LiCrSi2O6 (space group C2/c), ion: Li, by: vacancy; the learned potential PET-OMat (on structures that it relaxed and DFT didn't); Li vacancy migration barrier from a machine-learned potential: 1.52 eV; MLIP migration energy for three-dimensional vacancy-mediated Li diffusion: 2.06 eV